| formula | functional | shortest B–Mo bond length between adsorbate and surface [Å] | shortest H–Mo bond length between adsorbate and surface [Å] | maximum B-H bond length within the adsorbate [Å] |
|---|---|---|---|---|
| BH₃ on Mo(110) | rev-vdW-DF2 | 2.28 | 1.97 | 1.29 |